Computed values

SnGaPt₄ in #123
functional: DFT (r2SCAN)
theoretical SOC-corrected band gap: 0.00 eV

RhBa₄I₂Cl in #10
functional: r2SCAN+rVV10
theoretical SOC-corrected band gap: 0.00 eV

AlNiTa₄ in #124
functional: DFT (r2SCAN)
theoretical SOC-corrected band gap: 0.00 eV

Zn₈Au₃Ca₃ in #71
functional: DFT (r2SCAN)
theoretical SOC-corrected band gap: 0.00 eV

Mg2ZnBi2 in P3m1
functional: hybrid DFT (HSE06)
theoretical SOC-corrected band gap: 0.00 eV

IrNiZr₂ in #31
functional: DFT (r2SCAN)
theoretical SOC-corrected band gap: 0.00 eV

Sn₃NiCa in #65
functional: DFT (r2SCAN)
theoretical SOC-corrected band gap: 0.00 eV

Sn₄Cu₄Tm₃ in #71
functional: DFT (r2SCAN)
remark: 4f levels left out
theoretical SOC-corrected band gap: 0.00 eV